Simulation summary

When BaBi2O4 (C2/m) is calculated with DFT-r2SCAN, the high-frequency dielectric constant ε_∞ (r2SCAN) is 4.69.

When CuCd2GaS4 (Pmn21) is calculated with DFT-r2SCAN, the high-frequency dielectric constant ε_∞ (r2SCAN) is 6.42.

We ran DFT-r2SCAN on delafossite copper gallium oxide and found that its high-frequency dielectric constant ε_∞ (r2SCAN) is 5.47.

When CdGeO3 (C2/c) is calculated with DFT-r2SCAN, the high-frequency dielectric constant ε_∞ (r2SCAN) is 3.73.

We ran DFT-r2SCAN on CuCd2AlSeS3 (Cm) and found that its high-frequency dielectric constant ε_∞ (r2SCAN) is 6.10.

We ran DFT-r2SCAN on SrSn3Se4 (R-3m) and found that its high-frequency dielectric constant ε_∞ (r2SCAN) is 14.98.

We ran DFT-r2SCAN on SrSiTeO6 (P312) and found that its high-frequency dielectric constant ε_∞ (r2SCAN) is 3.14.

When PbMg8Zn3Te12 (P1) is calculated with DFT-r2SCAN, the high-frequency dielectric constant ε_∞ (r2SCAN) is 5.95.

When sodium metasilicate (Cmc21) is calculated with DFT-r2SCAN, the high-frequency dielectric constant ε_∞ (r2SCAN) is 2.33.

We ran DFT-r2SCAN on TlCu2TaS4 (Ama2) and found that its high-frequency dielectric constant ε_∞ (r2SCAN) is 6.01.

We ran DFT-r2SCAN on CuCd2GaSe4 (I-42m) and found that its high-frequency dielectric constant ε_∞ (r2SCAN) is 8.18.

We ran DFT-r2SCAN on La4Ga2O9 (P21/c) and found that its high-frequency dielectric constant ε_∞ (r2SCAN) is 3.73.

When SrBiO2Cl (Cmcm) is calculated with DFT-r2SCAN, the high-frequency dielectric constant ε_∞ (r2SCAN) is 3.94.

When SrSnO2 (Pmmn) is calculated with DFT-r2SCAN, the high-frequency dielectric constant ε_∞ (r2SCAN) is 5.06.

When Cu8InGa7O16 (P1) is calculated with DFT-r2SCAN, the high-frequency dielectric constant ε_∞ (r2SCAN) is 7.26.

We ran DFT-r2SCAN on Ag2InGaO4 (C2/m) and found that its high-frequency dielectric constant ε_∞ (r2SCAN) is 5.36.

When Al10Si2O19 (Pm) is calculated with DFT-r2SCAN, the high-frequency dielectric constant ε_∞ (r2SCAN) is 2.64.

When orthorhombic barium indate is calculated with DFT-r2SCAN, the high-frequency dielectric constant ε_∞ (r2SCAN) is 4.16.

We ran DFT-r2SCAN on Ti3GeO8 (P2/m) and found that its high-frequency dielectric constant ε_∞ (r2SCAN) is 6.14.

We ran DFT-r2SCAN on bismuth orthoborate (P21/c) and found that its high-frequency dielectric constant ε_∞ (r2SCAN) is 4.20.

When double perovskite Sr2CaMoO6 is calculated with DFT-r2SCAN, the high-frequency dielectric constant ε_∞ (r2SCAN) is 4.29.

We ran DFT-r2SCAN on chalcopyrite cadmium germanium phosphide (I-42d) and found that its high-frequency dielectric constant ε_∞ (r2SCAN) is 10.73. Experimentally, it has an electronic permittivity of 9.85 (chalcopyrite).

When defect chalcopyrite zinc gallium selenide is calculated with DFT-r2SCAN, the high-frequency dielectric constant ε_∞ (r2SCAN) is 6.81.

We ran DFT-r2SCAN on K2Cu2ThTe4 (C2/m) and found that its high-frequency dielectric constant ε_∞ (r2SCAN) is 7.03.